DFT results

We ran HSE06 on Te substituting for B (site 1 of 2) in AlAs₅B₂Ga₂ (Cm, #8) (1 of 12 replaced) and found that its computed widest gap near the Fermi level is 0.466 eV and its computed gap between filled and empty levels is 0.000 eV.
We ran HSE06 on Se substituting for I (site 1 of 2) in I₆KRbSr₂ (R3, #146) (1 of 18 replaced) and found that its computed widest gap near the Fermi level is 2.868 eV, its computed gap between filled and empty levels is 1.669 eV, its net spin moment of the cell is 1 μB and its largest spin moment on one atom is 0.770 μB.
When a neutral native Rb interstitial in Cl₆Rb₂Se (Fm-3m, #225) (36-atom supercell) is calculated with HSE06 (remark: doubtful), the computed widest gap near the Fermi level is 1.393 eV.
We ran revTPSS on Bi substituting for Hg (site 2 of 3) in Hg₃Se₅Zn₂ (Cm, #8) (1 of 9 replaced) and found that its computed widest gap near the Fermi level is 0.422 eV and its computed gap between filled and empty levels is 0.000 eV.